Compound  Symmetry  Method  Result
Zr3Os  P4/mmm  DFT (r2SCAN)  root-mean-square Fermi velocity 4.83 10⁵ m/s
Pd3Be  I-42m  DFT (r2SCAN)  root-mean-square Fermi velocity 4.32 10⁵ m/s
Ti2CoGa8  P4/mmm  DFT (r2SCAN)  root-mean-square Fermi velocity 5.78 10⁵ m/s; ratio of the highest to the lowest plasma frequency 1.82
Zr5Sn3  P6_3/mcm  DFT (r2SCAN)  root-mean-square Fermi velocity 3.41 10⁵ m/s; ratio of the middle to the lowest plasma frequency 1.0
Mn2AuZn  Fm-3m  DFT (r2SCAN)  root-mean-square Fermi velocity 6.07 10⁵ m/s
osbornite (TiN)  -  DFT (r2SCAN)  root-mean-square Fermi velocity 7.40 10⁵ m/s; ratio of the middle to the lowest plasma frequency 1.0
TiNi2Cu  Pmmn  DFT (r2SCAN)  root-mean-square Fermi velocity 3.97 10⁵ m/s
TiNiSi-type MnCoGe  -  DFT (r2SCAN)  root-mean-square Fermi velocity 5.04 10⁵ m/s; excess of the majority spin's squared plasma frequency over the minority's 7.9 eV²